## GaAlBi2 (Pmm2), -3% biaxial strain in the (001) plane
GGA-PBEsol results
volume: 31.0 Å³ per atom

## HgZn3Se4 (P-4m2)
GGA-PBEsol results
hole mass (harmonic mean over directions): 0.124 m_e
shear modulus (Hill average): 24.15 GPa
Young's modulus (Hill average): 64.10 GPa
elastic constant C11: 99.95 GPa
elastic constant C12: 32.31 GPa